compound; symmetry; system; theory; remark; top zone-centre optical mode [cm-1]
Ni2GaSi; P6_3/mmc; -; DFT (PBEsol); without LO-TO splitting; 368
AlPOS3; P1; -; MACE-MPA-0 (machine-learned potential); without LO-TO splitting; 951
LuInOSe2; P4/nmm; -; MACE-MPA-0 (machine-learned potential); without LO-TO splitting; 455
BaCdAsH; P4/nmm; -; hybrid DFT (HSE06); without LO-TO splitting; 793
AcHgO6I; P312; +3% biaxial strain in (10-10), no Poisson relaxation; DFT (PBEsol); without LO-TO splitting; 651
LuCuSi; P63mc; -; PET-OMat-S (machine-learned potential); without LO-TO splitting; 325
Ir2ZnGa; P4/mmm; -; hybrid DFT (HSE06); without LO-TO splitting; 251
Cs2NaInH6; Fm-3m; -; DFT (r2SCAN); without LO-TO splitting; 1342